Li₂In₄AlAs₃Se₄ (Cmc2₁) by TASK -> calculated offset of the lowest direct gap above the band gap from the TASK meta-GGA 0.00 eV
Fe₂Rh₃Sn (Cmmm) by DFT (r2SCAN) -> maximum local moment m_max 3.41 Bohr magnetons, μ_0M_s 0.00 T, magnitude of the spin polarization at the Fermi level 0.00 %, E(lowest non-FM order) − E(FM) -9 meV per magnetic atom
La₂GeTe (R3̄m) by Boltzmann transport in two models of scattering (r²SCAN's bands fitted to HSE06's, with spin-orbit coupling) -> two-signed thermoelectric power at T = 300 K -17 μV/K
Zr3AlC (Cmcm) by r²SCAN with the coupling to phonons -> Sommerfeld coefficient γ (r2SCAN, SOC-corrected where applicable) 10.62 mJ/(mol K²)